{"compound": "MoO2F2* → MoOF2* + O* on Mo(110) precovered with 14.3 Al/nm²", "system": "1.12 nm² cell", "method": "rev-vdW-DF2", "Mo-O bond length in the transition state (breaking bond) [Å]": 3.12, "abs(ν_imag) at the TS, rigid slab [cm⁻¹]": 90, "q_ads(TS), net Bader charge [e]": -4.00, "zero-point vibrational energy correction to the forward reaction barrier [eV]": -0.01}
{"compound": "the reaction MoO2Br2* → MoOBr2* + O* on Si-terminated Mo3Si(110) precovered with 7.4 Cl per nm²", "system": "1.35 nm² cell", "method": "rev-vdW-DF2", "remark": "the saddle has no imaginary mode on a rigid slab; the layer rearranges into a higher form than its reference, and a lower one may exist", "Mo-O bond length in the transition state (breaking bond) [Å]": 2.38, "q_ads(TS), net Bader charge [e]": -2.43, "zero-point vibrational energy correction to the forward reaction barrier [eV]": -0.01}